Computed values

PBEsol run on rhombohedral ordered Sn0.3Si0.7 in R3m, no. 160, biaxial ε∥ = -0.75%, (0001) plane finished: DOS within ~0.2 eV of EF = 0.073 states/eV per atom, energy difference ΔE with respect to the unstrained lattice = 1.341 meV atom⁻¹, average in-plane normal stress (+ tensile, − compressive) = -1.166 GPa
r²SCAN run on rhombohedral InNbO2 in R-3m, no. 166 finished: DOS within ~0.2 eV of EF = 0.481 states/eV per atom, average Fermi velocity = 5.181 10⁵ m/s